First-principles data

SrGdCoO4 [I4mm]
functional: r2SCAN+U
atomic volume: 12.1 Å³/atom

Sr3LaFe4O12 [R-3c]
functional: r2SCAN+U
decomposition energy per O₂ released: 1.39 eV per molecule
first-stage gravimetric O₂ release capacity: 2.0 %